Calculated properties

## the reaction CH2NH* → CH2* + NH* on Al-terminated D023-ZrAl3(110)
RPBE//rev-vdW-DF2 results
intrinsic activation energy of the surface step, from the adsorbed reactant: 1.09 eV
E$_{TS}$ relative to the gas-phase reactant: 0.00 eV

## reaction Al(CH3CH(CH2)CH3)(Cp)* → Al(Cp)* + CH3CH(CH2)CH3* on Al/Cu-terminated θ-CuAl2(101)
optB88-vdW//rev-vdW-DF2 results
remark: the same calculation in rev-vdW-DF2 missed its lab check
intrinsic activation energy of the surface step, from the adsorbed reactant: 0.68 eV

## dissociation of adsorbed ScI$_3$ into adsorbed ScI$_2$ and I on Al/Sc-terminated Al$_3$Sc(111) with 16.4 preadsorbed Al atoms per nm², 1.16 nm² surface supercell
r²SCAN+rVV10//rev-vdW-DF2 results
remark: the same calculation in rev-vdW-DF2 missed its lab check on clean surfaces' barriers; the surface itself rearranges; the barrier may be too high, as the path starts above the reactants' lowest state; the saddle has no imaginary mode on a rigid slab; the saddle is mainly another motion than the bond's breaking
intrinsic activation energy of the surface step, from the adsorbed reactant: 0.78 eV

## CH$_3$OH* dissociation into CH$_3$* and OH* on O-precovered Rh(111) (11.9 O/nm²), 1.01 nm² surface supercell
optB88-vdW//rev-vdW-DF2 results
remark: the same calculation in rev-vdW-DF2 missed its lab check on clean surfaces' barriers
intrinsic activation energy of the surface step, from the adsorbed reactant: 2.50 eV
activation barrier for the back reaction starting from separately adsorbed products: 1.47 eV
E$_{TS}$ relative to the gas-phase reactant: 1.61 eV
ΔΔE_TS (covered − clean, each vs. gas phase): 0.48 eV

## reaction Ir(C2H4)2(acac)* → Ir(C2H4)(acac)* + C2H4* on Ir(111) precovered with 23.0 B per nm², 1.61 nm² cell, acac: acetylacetonate
RPBE//rev-vdW-DF2 results
remark: the layer has a lower arrangement that the search missed; the search may have missed a lower arrangement of the layer; DFT didn't follow the whole path
intrinsic activation energy of the surface step, from the adsorbed reactant: 1.26 eV
E$_{TS}$ relative to the gas-phase reactant: 0.77 eV

## surface reaction Al(N(CH$_3$)$_2$)F$_2$(ads) → Al(N(CH$_3$)$_2$)F(ads) + F(ads) on aluminum-terminated Ni$_2$Al$_3$(10-11)
rev-vdW-DF2 results
remark: this method missed its lab check
intrinsic activation energy of the surface step, from the adsorbed reactant: 0.56 eV
E$_{TS}$ relative to the gas-phase reactant: -2.34 eV

## F elimination from adsorbed SiF$_4$ to adsorbed SiF$_3$ on Si-terminated IrSi(011) (lattice axes b < a < c) carrying 5.1 Cl/nm², 1.57 nm² surface supercell
r²SCAN+rVV10//rev-vdW-DF2 results
remark: the same calculation in rev-vdW-DF2 missed its lab check on clean surfaces' barriers; the layer rearranges into a higher form than its reference, and a lower one may exist
intrinsic activation energy of the surface step, from the adsorbed reactant: 1.32 eV
activation barrier for the back reaction starting from separately adsorbed products: 1.35 eV
E$_{TS}$ relative to the gas-phase reactant: 1.02 eV
ΔΔE_TS (covered − clean, each vs. gas phase): 0.83 eV

## the reaction Ru(Me-amd)2(CO)2* → Ru(Me-amd)2(CO)* + CO* on Ru(0001) precovered with 5.0 O per nm², 1.59 nm² cell, Me-amd: N,N'-dimethylacetamidinate
optB88-vdW//rev-vdW-DF2 results
remark: the same calculation in rev-vdW-DF2 missed its lab check on clean surfaces' barriers
intrinsic activation energy of the surface step, from the adsorbed reactant: 0.48 eV
E$_{TS}$ relative to the gas-phase reactant: -3.28 eV

## CHCHC(C)CHCH(ads) → CHCHCCHCH(ads) + C(ads) on HfSi(210) with Si termination, indexed with axes b < c < a
rev-vdW-DF2 results
remark: this method missed its lab check; the surface itself rearranges
intrinsic activation energy of the surface step, from the adsorbed reactant: 0.80 eV

## the reaction CH3CH(CH3)NH* → CH3CH(CH3)N* + H* on Co/Si-terminated CoSi2(110)
r²SCAN+rVV10//rev-vdW-DF2 results
remark: the same calculation in rev-vdW-DF2 missed its lab check
intrinsic activation energy of the surface step, from the adsorbed reactant: 1.17 eV

## reaction MoO2(acac)2* → MoO2(acac)* + acac* on Mo(321) precovered with 5.4 CH3 per nm², 1.67 nm² cell, acac: acetylacetonate
r²SCAN+rVV10//rev-vdW-DF2 results
remark: the same calculation in rev-vdW-DF2 missed its lab check on clean surfaces' barriers; the layer rearranges into a higher form than its reference, and a lower one may exist; the barrier may be far too high, as the path may not begin at the reactant's lowest pose; the search may have missed a lower arrangement of the layer; DFT didn't follow the whole path
intrinsic activation energy of the surface step, from the adsorbed reactant: 1.43 eV

## the reaction TaCp(NH)(CO)2* → TaCp(CO)2* + NH* on N-terminated ε-TaN(10-11)
RPBE//rev-vdW-DF2 results
remark: the barrier may be far too high, as the path may not begin at the reactant's lowest pose; only an estimate, as no saddle converged
intrinsic activation energy of the surface step, from the adsorbed reactant: 0.72 eV

## the reaction AlH3Cl* → AlH2Cl* + H* on Al/Cu-terminated η2-CuAl(001) (axes b < c < a)
rev-vdW-DF2 results
remark: this method missed its lab check
intrinsic activation energy of the surface step, from the adsorbed reactant: 0.47 eV

## reaction Hf(MeCp)(NH2)* → Hf(NH2)* + (MeCp)* on Hf/N-terminated HfN(100)
rev-vdW-DF2 results
remark: this method missed its lab check
intrinsic activation energy of the surface step, from the adsorbed reactant: 1.95 eV

## reaction Al(Me-amd)(CH3)* → Al(Me-amd)* + CH3* on Al-terminated NiAl(100), Me-amd: N,N'-dimethylacetamidinate
r²SCAN+rVV10//rev-vdW-DF2 results
remark: the same calculation in rev-vdW-DF2 missed its lab check; the barrier may be too low, as DFT didn't follow the whole path
intrinsic activation energy of the surface step, from the adsorbed reactant: 1.05 eV

## the reaction AlH(CH3)2* → AlH(CH3)* + CH3* on Al/Rh-terminated RhAl(110) precovered with 3.0 PF3 per nm², 1.01 nm² cell
r²SCAN+rVV10//rev-vdW-DF2 results
remark: the same calculation in rev-vdW-DF2 missed its lab check on clean surfaces' barriers; the layer rearranges into a higher form than its reference, and a lower one may exist
intrinsic activation energy of the surface step, from the adsorbed reactant: 0.16 eV
E$_{TS}$ relative to the gas-phase reactant: -2.36 eV

## H$_2$O* → OH* + H* on Si/Ti-terminated Ti$_5$Si$_3$(0001)
RPBE//rev-vdW-DF2 results
remark: the program warned about an electronic state
intrinsic activation energy of the surface step, from the adsorbed reactant: 0.44 eV
E$_{TS}$ relative to the gas-phase reactant: -0.08 eV

## MoBr$_4$* dissociation to MoBr$_3$* + Br* over Si-precovered, Si-terminated Mo$_3$Si(110) (8.9 adatoms/nm²), 1.35 nm² surface supercell
rev-vdW-DF2 results
remark: this method missed its lab check on clean surfaces' barriers; an adsorbed state may be short-lived; the saddle has no imaginary mode on a rigid slab
intrinsic activation energy of the surface step, from the adsorbed reactant: 0.01 eV

## the reaction CNH2* → CNH* + H* on Pt(111)
r²SCAN+rVV10//rev-vdW-DF2 results
remark: the same calculation in rev-vdW-DF2 missed its lab check
intrinsic activation energy of the surface step, from the adsorbed reactant: 1.39 eV

## TaBr* → Ta* + Br* on Al$_3$Ta(110), Al termination, I precoverage 2.9 nm⁻², 1.4 nm² surface supercell
rev-vdW-DF2 results
remark: this method missed its lab check on clean surfaces' barriers; an adsorbed state may be short-lived
intrinsic activation energy of the surface step, from the adsorbed reactant: 0.38 eV
activation barrier for the back reaction starting from separately adsorbed products: 0.25 eV

## the reaction Ni(CO)4* → Ni(CO)3* + CO* on Ni/Si-terminated NiSi(111) precovered with 4.3 I per nm², 1.16 nm² cell
RPBE//rev-vdW-DF2 results
remark: the reactant is unbound in this method, so this means little
intrinsic activation energy of the surface step, from the adsorbed reactant: 2.02 eV

## the reaction CH3CH2O* → CH3CHO* + H* on Ni(111)
RPBE//rev-vdW-DF2 results
intrinsic activation energy of the surface step, from the adsorbed reactant: 1.00 eV

## Ta(CH$_3$)$_3$Cl$_2$* → Ta(CH$_3$)$_2$Cl$_2$* + CH$_3$* on Cl-precovered, Si-terminated TaSi$_2$(10-12) (7.9 Cl/nm²), 1.53 nm² surface supercell
r²SCAN+rVV10//rev-vdW-DF2 results
remark: the same calculation in rev-vdW-DF2 missed its lab check on clean surfaces' barriers; the surface itself rearranges; the layer rearranges into a lower form than its reference; counts from the reactant's rearranged layer; the top may be too high, as its layer is in a higher form than the reactant's; may include a further rebuilding of the surface; DFT didn't follow the whole path
intrinsic activation energy of the surface step, from the adsorbed reactant: 1.03 eV

## reaction RuCp2* → Ru(cyclo[CCHCHCHCH])(Cp)* + H* on Al/Ru-terminated RuAl(110)
r²SCAN+rVV10//rev-vdW-DF2 results
remark: the same calculation in rev-vdW-DF2 missed its lab check; the slab's lower magnetic state isn't used
intrinsic activation energy of the surface step, from the adsorbed reactant: 0.23 eV
E$_{TS}$ relative to the gas-phase reactant: -0.78 eV